First-principles data

InLuO₂ (R3m) by r2SCAN+rVV10 → calculated E_g 0.72 eV
RbMgSF (Cmcm) by hybrid DFT (HSE06) → calculated E_g 3.81 eV
In₄IrBa (Pmma) by DFT (r2SCAN) → calculated E_g 0.00 eV
BiZnNa (P4/nmm) by hybrid DFT (HSE06) → calculated E_g 0.00 eV
Ca3BC2 (P42/mnm) by DFT-PBEsol → calculated E_g 0.00 eV
Re₄ScSi₂ (Cmmm) by DFT (r2SCAN) → calculated E_g 0.00 eV
BiRb₂H (Cmcm) by G0W0 with spin-orbit coupling → calculated E_g 1.69 eV
Sr2AlHO3 (I4mm) by an optimally tuned hybrid with spin-orbit coupling → calculated E_g 6.28 eV